| formula | space group | system | functional | specific surface energy [J/m2] |
|---|---|---|---|---|
| Sr4Al6O12Se | I-43m | (211) surface | r2SCAN+rVV10 | 1.44 |
| potassium aluminum telluride (KAlTe2) | I4/mcm | (211) surface plane | DFT (r2SCAN) | 0.27 |
| intermetallic ScHf2Ga3 | Amm2 | (113) surface plane | DFT (r2SCAN) | 1.57 |
| intermetallic PtZn3 | I4/mmm | (101) surface plane | DFT (r2SCAN) | 1.37 |
| zinc manganese titanium oxide (ZnMnTi2O6) | R3 | (0001) surface plane | r2SCAN+U | 0.81 |
| intermetallic MoIr7 | Fm-3m | (331) surface plane | DFT (r2SCAN) | 2.99 |
| 4H-ZnS | - | (11-20) surface plane | DFT (r2SCAN) | 0.52 |
| lanthanum indium nitride (La2InN) | Cmcm | (151) surface plane | DFT (PBEsol) | 0.91 |
| intermetallic MgAg3In3 | R3m | (01-15) surface plane | DFT (r2SCAN) | 0.61 |
| calcium lanthanum telluride (CaLa2Te4) | I-42d | (112) surface plane | r2SCAN+rVV10 | 0.61 |
| magnesium mercury sulfide (MgHgS2) | P-4m2 | (001) surface plane | DFT (r2SCAN) | 0.26 |
| thallium vanadium selenide (Tl3VSe4) | I-43m | (100) surface plane | r2SCAN+rVV10 | 0.31 |
| FeZrSbO6 | P312 | (2-1-11) surface | DFT (r2SCAN) | 1.39 |
| Co2GeAs | P2_1/c | (100) surface plane, no spin | DFT (PBEsol) | 1.93 |
| manganese titanium sulfide (MnTi2S6) | P-3m1 | (0001) surface plane | DFT (r2SCAN) | 0.05 |
| intermetallic YPt5Al2 | I4/mmm | (001) surface plane | DFT (r2SCAN) | 1.66 |